DFT results

| Formula | Case | Theory | Remark | Result |
|---|---|---|---|---|
| Ge(GeH3)(OH)2-GeH3 + HCl reaction in water (Ge-Ge cleavage, Ge cluster model) | adduct-free direct pathway, 1 M etchant as a preformed complex, 3 added explicit waters | PBE0-D3(BJ)/SMD//B3LYP-D4 | this method missed its lab check | Gibbs free energy of association of the separated reactants into the reactant complex at 25 °C 1.6 kJ/mol; relative Gibbs free energy of TS1 (Ge-Cl bond making, Ge-Ge bond breaking, 25 °C, separated reactants = 0) 122.7 kJ/mol; ΔG(INT) relative to isolated reactants (bond cleaved, new group on central atom, T = 25 °C) 116.5 kJ/mol; Gibbs energy ΔG of the post-reactive complex relative to the reactants at infinite separation (25 °C) -0.7 kJ/mol |
| acid attack by aqueous H3O⁺ on the silicon nitride model cluster Si(NH2)F2-N(SiH3)2 with hydrolysis of its Si–N bond | 3 additional explicit water molecules, 1 M etchant, associative mechanism | ωB97M-V/SMD//B3LYP-D4 | this method missed its lab check | Gibbs free energy of association of the separated reactants into the reactant complex at 25 °C 29.9 kJ/mol; first transition-state free energy referenced to the reactants at infinite separation (silicon–oxygen bond formation, 25 °C) 35.9 kJ/mol; relative free energy ΔG of the adduct IM1 at 25 °C (separated reactants taken as zero) -1.1 kJ/mol; relative free energy at 25 °C of the adduct formed as the second intermediate, with the sum of the isolated reactants set to zero -1.7 kJ/mol; Gibbs energy ΔG of transition state 3 (hydrogen transfer step) with respect to infinitely separated reactants at 25 °C 18.9 kJ/mol; free energy of adduct intermediate IM3 with respect to the isolated reactants at 25 °C -8.9 kJ/mol |
| the aqueous cleavage of the Si-O bond of SiF-O at a corner of the cage Si4O6, whose other corners bear H (a cluster model of SiO2) by water | 3 further explicit waters, in pure water, associative path | ωB97M-V/SMD//B3LYP-D4 | this method missed its lab check | Gibbs free energy of association of the separated reactants into the reactant complex at 25 °C 21.6 kJ/mol; first transition-state free energy referenced to the reactants at infinite separation (silicon–oxygen bond formation, 25 °C) 29.5 kJ/mol; relative free energy ΔG of the adduct IM1 at 25 °C (separated reactants taken as zero) 12.8 kJ/mol; TS2 free energy referenced to the free reactants (H-transfer step, T = 25 °C) 24.5 kJ/mol; relative free energy at 25 °C of the adduct formed as the second intermediate, with the sum of the isolated reactants set to zero 20.8 kJ/mol; Gibbs energy ΔG of the post-reactive complex relative to the reactants at infinite separation (25 °C) -63.9 kJ/mol |
| the aqueous cleavage of the Ge-H bond of Ge(GeH3)2F-H (a cluster model of germanium) by HF | 3 further explicit waters, etchant at 1 mol/L, associative path | LC-ωPBE-D3(BJ)/SMD//B3LYP-D4 | this method missed its lab check | Gibbs free energy of association of the separated reactants into the reactant complex at 25 °C 26.4 kJ/mol; Gibbs energy of the addition intermediate at 25 °C measured from the isolated reactants 44.0 kJ/mol; free energy of the second transition state (Ge–H bond breaking and hydrogen transfer) with respect to the isolated reactants at 25 °C 126.6 kJ/mol; Gibbs energy ΔG of the post-reactive complex relative to the reactants at infinite separation (25 °C) 7.5 kJ/mol |
| aqueous-phase silicon–oxygen bond cleavage by F⁻ in hydrogen silsesquioxane modeled as the SiH(OSiH3)2–OSiH3 cluster | 3 additional explicit water molecules, 1 M etchant, associative mechanism | LC-ωPBE-D3(BJ)/SMD//B3LYP-D4 | this method missed its lab check | Gibbs free energy of association of the separated reactants into the reactant complex at 25 °C 44.1 kJ/mol; Gibbs energy of the addition intermediate at 25 °C measured from the isolated reactants 38.4 kJ/mol; Gibbs energy of the Si–O cleavage transition state (TS2) at 25 °C measured from the reactants at infinite separation 77.4 kJ/mol; Gibbs energy ΔG of the post-reactive complex relative to the reactants at infinite separation (25 °C) 45.3 kJ/mol |
| Si-H oxidation step for SiGe in aqueous PAA (peracetic acid) modeled with the SiH(GeH3)2-H cluster | extra explicit H2O: 3, etchant: 1 mol/L, mechanism: one-step oxidation | r2SCAN-D4/SMD//B3LYP-D4 | this method missed its lab check | Gibbs free energy of association of the separated reactants into the reactant complex at 25 °C 24.1 kJ/mol; ΔG(separated reactants → TS) at 25 °C with Si–O/H–O forming, Si–H/O–O breaking and 2 H transferring 77.6 kJ/mol; Gibbs energy ΔG of the post-reactive complex relative to the reactants at infinite separation (25 °C) -381.7 kJ/mol |
| the aqueous cleavage of the Si-C bond of Si(OH)3-CH2SiH3 (a cluster model of SiC or SiCO) by F⁻ | 3 further explicit waters, etchant at 1 mol/L, associative path | LC-ωPBE-D3(BJ)/SMD//B3LYP-D4 | this method missed its lab check | Gibbs free energy of association of the separated reactants into the reactant complex at 25 °C 18.1 kJ/mol; Gibbs energy of the addition intermediate at 25 °C measured from the isolated reactants 52.6 kJ/mol; ΔG of TS2 vs. separated reactants (Si–C cleavage + H transfer, 25 °C) 155.9 kJ/mol; Gibbs energy ΔG of the post-reactive complex relative to the reactants at infinite separation (25 °C) -41.9 kJ/mol |
| the aqueous cleavage of the Si-N bond of SiH(OH)2-NHSiH3 (a cluster model of silicon nitride) by F⁻ | 3 further explicit waters, etchant at 1 mol/L, associative path | PBE0-D3(BJ)/SMD//B3LYP-D4 | this method missed its lab check | Gibbs free energy of association of the separated reactants into the reactant complex at 25 °C 14.5 kJ/mol; first transition-state free energy referenced to the reactants at infinite separation (silicon–fluorine bond formation, 25 °C) 38.5 kJ/mol; relative free energy ΔG of the adduct IM1 at 25 °C (separated reactants taken as zero) 32.5 kJ/mol; TS2 free energy referenced to the free reactants (H-transfer step, T = 25 °C) 57.8 kJ/mol; relative free energy at 25 °C of the adduct formed as the second intermediate, with the sum of the isolated reactants set to zero 50.7 kJ/mol; Gibbs energy ΔG of the post-reactive complex relative to the reactants at infinite separation (25 °C) -0.4 kJ/mol |
| the aqueous cleavage of the Ti-N bond of Ti(OH)3-NHTi(OH)3 (a cluster model of the oxidised surface of a nitride of Ti) by HCl | 3 further explicit waters, etchant at 1 mol/L, its parts already together, a path on which the metal first binds the new group | PBE0-D3(BJ)/SMD//B3LYP-D4 | this method missed its lab check; includes the metal's uptake of water; the metal may hold too few waters; forms with a further bridge, which can be much lower, were left out | Gibbs free energy of association of the separated reactants into the reactant complex at 25 °C -39.5 kJ/mol; free energy at 25 °C of the intermediate with the bond unbroken and a new non-aqua ligand on the metal centre, relative to the isolated reactants -41.2 kJ/mol; Gibbs energy of the Ti–N cleavage transition state (TS2) at 25 °C measured from the reactants at infinite separation -15.8 kJ/mol; Gibbs energy ΔG of the post-reactive complex relative to the reactants at infinite separation (25 °C) -88.3 kJ/mol |
| aqueous-phase peracetic acid oxidation of the Ge-Si bond in a Ge(SiH3)2(OH)-SiH3 cluster representing SiGe | 3 additional explicit water molecules, 1 M etchant, stepwise oxidation | r2SCAN-D4/SMD//B3LYP-D4 | this method missed its lab check | Gibbs free energy of association of the separated reactants into the reactant complex at 25 °C 14.9 kJ/mol; ΔG(INT) vs. separated reactants (bond intact, 25 °C) 42.2 kJ/mol; Gibbs energy of the second transition state relative to the separated reactants (Ge-O forms, Ge-Si breaks and O-O breaks, 25 °C) 34.4 kJ/mol; Gibbs energy ΔG of the post-reactive complex relative to the reactants at infinite separation (25 °C) -414.3 kJ/mol |
| aqueous oxidation of the Si-Si bond of Si(OH)-Si at a corner of a ten-atom cage cut from silicon and capped with H, as on a (111) face (a cluster model of silicon) by H2O2 | 3 additional explicit water molecules, 1 M etchant, stepwise oxidation | r2SCAN-D4/SMD//B3LYP-D4 | this method missed its lab check | Gibbs free energy of association of the separated reactants into the reactant complex at 25 °C 14.1 kJ/mol; relative free energy ΔG of the adduct IM1 at 25 °C (separated reactants taken as zero) 66.5 kJ/mol; TS2 free energy referenced to the free reactants (H-transfer step, T = 25 °C) 73.8 kJ/mol; relative free energy at 25 °C of the adduct formed as the second intermediate, with the sum of the isolated reactants set to zero 64.8 kJ/mol; Gibbs energy of the third transition state relative to the separated reactants (Si-O forms, Si-Si breaks, O-O breaks and 2 H transfers, 25 °C) 62.2 kJ/mol; Gibbs energy ΔG of the post-reactive complex relative to the reactants at infinite separation (25 °C) -476.9 kJ/mol |
| aqueous cleavage of the Si-Si bond of SiH(NH2)2-SiH3 (a cluster model of silicon-rich nitride) by OH⁻ | 3 additional explicit water molecules, 1 M etchant, associative mechanism | DLPNO-CCSD(T)/CBS//B3LYP-D4 plus ωB97M-V/SMD solvation | this method missed its lab check | Gibbs free energy of association of the separated reactants into the reactant complex at 25 °C 35.4 kJ/mol; first transition-state free energy referenced to the reactants at infinite separation (silicon–oxygen bond formation, 25 °C) 48.8 kJ/mol; relative free energy ΔG of the adduct IM1 at 25 °C (separated reactants taken as zero) 19.8 kJ/mol; Gibbs free energy ΔG at 25 °C of the second transition state, in which the Si–Si bond breaks, referenced to infinitely separated reactants 28.9 kJ/mol; second-intermediate free energy referenced to the free reactants (bond broken, entering group bonded to the centre, 25 °C) -7.1 kJ/mol; Gibbs energy ΔG of transition state 3 (hydrogen transfer step) with respect to infinitely separated reactants at 25 °C 2.3 kJ/mol |
| Ga-N bond breaking by HCl(aq) in GaN modeled as a Ga(OH)2(H2O)-NH2 cluster | 3 additional explicit water molecules, 1 M preassociated etchant, incoming ligand binds to the metal first | LC-ωPBE-D3(BJ)/SMD//B3LYP-D4 | this method missed its lab check; includes the metal's uptake of water; the metal may hold too few waters | Gibbs free energy of association of the separated reactants into the reactant complex at 25 °C -16.9 kJ/mol; first transition-state free energy referenced to the reactants at infinite separation (gallium–chlorine bond formation, 25 °C) -8.4 kJ/mol; free energy at 25 °C of the intermediate with the bond unbroken and a new non-aqua ligand on the metal centre, relative to the isolated reactants -30.5 kJ/mol; Gibbs energy of the Ga–N cleavage transition state (TS2) at 25 °C measured from the reactants at infinite separation 13.1 kJ/mol; Gibbs energy ΔG of the post-reactive complex relative to the reactants at infinite separation (25 °C) -35.0 kJ/mol |
| the aqueous cleavage of the In-O bond of In(OH)2(H2O)-OIn(OH)2(H2O) (a cluster model of In2O3) by Cl⁻ | 3 further explicit waters, etchant at 1 mol/L, a path on which the metal first binds the new group | ωB97M-V/SMD//B3LYP-D4 | this method missed its lab check; includes the metal's uptake of water; the metal may hold too few waters; forms with a further bridge, which can be much lower, were left out | Gibbs free energy of association of the separated reactants into the reactant complex at 25 °C -28.0 kJ/mol; first transition-state free energy referenced to the reactants at infinite separation (indium–chlorine bond formation, 25 °C) -18.8 kJ/mol; free energy at 25 °C of the intermediate with the bond unbroken and a new non-aqua ligand on the metal centre, relative to the isolated reactants -50.8 kJ/mol; Gibbs energy of the In–O cleavage transition state (TS2) at 25 °C measured from the reactants at infinite separation -2.9 kJ/mol; Gibbs energy ΔG of the post-reactive complex relative to the reactants at infinite separation (25 °C) -10.2 kJ/mol |
| aqueous cleavage of the Si-H bond of Si(OSiH3)(SiH3)(OH)-H (a cluster model of silicon with oxygen) by water | associative mechanism, in pure water, 3 extra water molecules treated explicitly | PBE0-D3(BJ)/SMD//B3LYP-D4 | this method missed its lab check | Gibbs free energy of association of the separated reactants into the reactant complex at 25 °C 10.5 kJ/mol; G(TS1) − ΣG(isolated reactants) at 25 °C (Si–O bond formation and 2 H transfers) 79.2 kJ/mol; Gibbs energy of the addition intermediate at 25 °C measured from the isolated reactants 76.2 kJ/mol; free energy of the second transition state (Si–H bond breaking and hydrogen transfer) with respect to the isolated reactants at 25 °C 80.9 kJ/mol; Gibbs energy ΔG of the post-reactive complex relative to the reactants at infinite separation (25 °C) -68.6 kJ/mol |
| wet-etch step in which aqueous H2O2 breaks the Ge-O bond of the GeO2 cluster model GeCl2(OH)-OGeH3 while keeping its own O-O bond | 3 additional explicit water molecules, 1 M etchant, associative mechanism | PBE0-D3(BJ)/SMD//B3LYP-D4 | this method missed its lab check | Gibbs free energy of association of the separated reactants into the reactant complex at 25 °C 16.8 kJ/mol; relative free energy ΔG of the adduct IM1 at 25 °C (separated reactants taken as zero) 38.1 kJ/mol; relative free energy at 25 °C of the adduct formed as the second intermediate, with the sum of the isolated reactants set to zero 40.3 kJ/mol; Gibbs energy ΔG of the Ge–O bond-breaking transition state TS3 at 25 °C referenced to infinitely separated reactants 56.5 kJ/mol; Gibbs energy ΔG of the post-reactive complex relative to the reactants at infinite separation (25 °C) 30.6 kJ/mol |